First-principles data

* Si vacancy near the SiO2/4H-SiC(1-100) interface, 3-C, 1-O bonded site in 4H-SiC, 1.1 Å from interface 2: hybrid DFT (HSE06) (remark: one site in one model; shallow levels aren't counted; the defect moves or rebonds away from this site; includes a wider rearrangement of the stack; its rebonding leaves an atom further out short of a bond; a broken-symmetry spin state) stable charge with the Fermi level at the VBM of 4H-SiC 2 e, stable charge with the Fermi level at the CBM of 4H-SiC -3 e